Simulation summary

| formula | case | functional | remark | result |
|---|---|---|---|---|
| cyclo[CCCHCHCHCH] surface species on ruthenium (0001) | - | RPBE//rev-vdW-DF2 | the same calculation in rev-vdW-DF2 missed its lab check | formation energy ΔEf with respect to gaseous CH₄ and H₂ 7.55 eV |
| atomic hydrogen adsorbed on molybdenum (110) with hydrogen preadsorbed at 9.1 atoms/nm² | 1.75 nm² cell | RPBE//rev-vdW-DF2 | the same calculation in rev-vdW-DF2 missed its lab check on clean surfaces | ΔE_form, H₂(g) reference -0.61 eV |
| fluorine interstitial (F_i) in a-InGaZnO₄ quenched at a rate of 270 K/ps | at a site where it rests at charge -1 as a fluoride ion, with F bonded to Ga at 2.02 Å, In at 2.32 Å, Fermi level at the conduction band minimum, against ½F2 | HISS | a learned potential made the glass; not checked against measurements; one site in one model | defect formation energy, q = -1 -3.48 eV |